| Compound | Space group | System | Theory | Least pitch of two waveguides at 532 nm [nm] |
|---|---|---|---|---|
| MgGa2SiN4 | I-42m | - | MPB, on r²SCAN with the gap of HSE06 | 822 |
| GaAl2N3 | Cm | - | MPB, on r²SCAN with the gap of HSE06 | 856 |
| calcite-type ScBO3 | R-3c | - | MPB, on r²SCAN with the gap of HSE06 | 1206 |
| Mg2SnSe4 | Pnma | gap: G0W0, wavelength: 532, height: 106 | MPB, on r²SCAN with the gap of G₀W₀@r²SCAN | 562 |
| HfSiO4 | I41/amd | - | MPB, on r²SCAN with the gap of HSE06 | 1120 |
| La2ZnO4 | Pnma | - | MPB, on r²SCAN with the gap of HSE06 | 1042 |
| La3BiO6 | R-3 | - | MPB, on r²SCAN with the gap of HSE06 | 824 |
| SrZnOTe | Cmcm | - | MPB, on r²SCAN with the gap of HSE06 | 536 |